Calculated properties

Formula, Symmetry, System, Functional, Remark, Result
zinc-blende ZnSe, -, "antimony substituting for selenium (Sb(Se)), net charge -1 per defect, number density 1 x 10^20/cm^3, scattering by free charge carriers excluded", HSE06 (partly with r2SCAN force constants) + T-matrix and Boltzmann transport, the same calculation in r2SCAN missed its lab check on dopants that give free carriers; the change in the bonds probably reaches beyond the atoms calculated, average inverse relaxation time for phonon-defect scattering at 0.5 THz (mass term only) 0.0081 ns⁻¹; average inverse relaxation time for phonon-defect scattering at 1 THz (mass term only) 0.19 ns⁻¹; average inverse relaxation time for phonon-defect scattering at 1.5 THz (mass term only) 1.9 ns⁻¹; average inverse relaxation time for phonon-defect scattering at 2 THz (mass term only) 6.3 ns⁻¹; average inverse relaxation time for phonon-defect scattering at 3 THz (mass term only) 3.4 ns⁻¹
beta-Ga2O3, C2/m, "Ce on Ga's site, octahedral Ga site, charge +1, no free-carrier scattering, 1e20 defects/cm³", r2SCAN + T-matrix and Boltzmann transport, this method missed its lab check on dopants that give free carriers, average inverse relaxation time for phonon-defect scattering at 1.5 THz (mass term only) 0.56 ns⁻¹; average inverse relaxation time for phonon-defect scattering at 2 THz (mass term only) 2.6 ns⁻¹; average inverse relaxation time for phonon-defect scattering at 3 THz (mass term only) 29 ns⁻¹; average inverse relaxation time for phonon-defect scattering at 4 THz (mass term only) 40 ns⁻¹; average inverse relaxation time for phonon-defect scattering at 6 THz (mass term only) 20 ns⁻¹
cubic BP, -, "lanthanum substituting for boron (La(B)), charge state +1, 1 unpaired electron, off-center La, free-carrier scattering neglected, defect concentration 1×10²⁰ cm⁻³", r2SCAN + T-matrix and Boltzmann transport, "this method missed its lab check on dopants that give free carriers; leaves out scattering by the defect's spin or reorientation; rough, as its electronic state depends on the k-points; rough, as an atom is too loosely held to be harmonic", average inverse relaxation time for phonon-defect scattering at 1.5 THz (mass term only) 0.75 ns⁻¹; average inverse relaxation time for phonon-defect scattering at 2 THz (mass term only) 3.0 ns⁻¹; average inverse relaxation time for phonon-defect scattering at 3 THz (mass term only) 37 ns⁻¹; average inverse relaxation time for phonon-defect scattering at 4 THz (mass term only) 570 ns⁻¹; average inverse relaxation time for phonon-defect scattering at 6 THz (mass term only) 100 ns⁻¹; average inverse relaxation time for phonon-defect scattering at 8 THz (mass term only) 73 ns⁻¹
wurtzite AlN, P6_3mc, "tungsten substituting for aluminum (W(Al)), charge state +2, 1 unpaired electron, free-carrier scattering neglected, defect concentration 1 × 10²⁰ cm⁻³", r2SCAN + T-matrix and Boltzmann transport, this method missed its lab check on dopants that give free carriers; leaves out scattering by the defect's spin or reorientation; the force constants are rough, average inverse relaxation time for phonon-defect scattering at 2 THz (mass term only) 7.1 ns⁻¹; average inverse relaxation time for phonon-defect scattering at 3 THz (mass term only) 120 ns⁻¹; average inverse relaxation time for phonon-defect scattering at 4 THz (mass term only) 550 ns⁻¹; average inverse relaxation time for phonon-defect scattering at 6 THz (mass term only) 89 ns⁻¹; average inverse relaxation time for phonon-defect scattering at 8 THz (mass term only) 56 ns⁻¹; average inverse relaxation time for phonon-defect scattering at 12 THz (mass term only) 76 ns⁻¹